Simulation summary

According to r2SCAN+U, GeMn3O12Pr4 (space group P-1) (remark: 4f levels left out) has a calculated minimum direct band gap of 0.39 eV.
At the HSE06 hybrid DFT level, InSe6Si2Tl (space group P1) shows a calculated VBM–CBM gap of 3.23 eV.
According to r2SCAN+rVV10, BaGeMn2Te (space group I4mm) has a cell volume per atom of 25.7 Å3/atom.
At the the RPA on the volume (on PBEsol's orbitals) level, KLiTiS3 (space group C2/c) shows a RPA equilibrium volume of 21.83 Å3/atom.
According to r2SCAN meta-GGA, Al7Zn (space group Fm-3m) has a volumetric mass density of 3.35 g cm⁻³, a formation energy ΔE_cp relative to the most competing phases of 20 meV per atom, an E_coh per atom of 3.31 eV/atom and a total DOS at the Fermi energy of 0.28 per eV per atom.
According to r2SCAN meta-GGA, CsKP2Pt (space group Cmcm) has a volumetric mass density of 4.99 g cm⁻³, a formation energy ΔE_cp relative to the most competing phases of -12 meV per atom and an E_coh per atom of 3.49 eV/atom.
According to DFT (PBE), VMnFeSi (space group F-43m) has an E_form of -0.54 eV/atom.
At the r2SCAN+rVV10 level, MnCrTe2Cl (space group Pnma) shows a volumetric mass density of 5.38 g cm⁻³ and an E_coh per atom of 3.48 eV/atom.
According to HSE06 hybrid DFT, CoCsO2 (space group I-42d) has a calculated minimum direct band gap of 2.89 eV and a volumetric mass density of 5.15 g cm⁻³.
At the r2SCAN meta-GGA level, CsO6UV (space group P21/c) shows a volumetric mass density of 5.42 g cm⁻³, a formation energy ΔE_cp relative to the most competing phases of -67 meV per atom and an E_coh per atom of 6.04 eV/atom. Experimentally, it has a density of 5.51 g/cm³ (margaritasite).
At the PBEsol+DMFT at 600 K with a fixed double counting level, Co5Y (space group Cmmm) (double counting: fixed, kelvin: 600) shows a DMFT magnetic-ion character of the band-edge states (lesser of the two edge values, 0 if there is no gap or a broad band defines it) of 0.0 %.
According to r2SCAN meta-GGA, AgBiF4 (space group I41/amd) has a cell volume per atom of 15.1 Å3/atom.